First-principles data

| crystal | case | functional | remark | Al 2p3/2 binding energy (referenced to the vacuum level of the adsorbate-free surface, calibrated to one measured line) [eV] |
|---|---|---|---|---|
| amorphous Al2O3 with 7.2 F per nm² | surface Al atom (bonded to 2 F and O, and to C of the adsorbate; level with the adsorbate-free surface's top heavy atom) beside reacted InMe3 (split into C2H6In (on F) and CH3 (on Al)), coverage 0.90 per nm² | PBEsol ΔSCF on r2SCAN+rVV10 geometries | its lab check passed, but had no case like this; one small patch, and a learned potential made the glass; the surface is metastable, as it has a lower form; its calibration, in a metal, may not carry over; other products may be lower | 80.98 |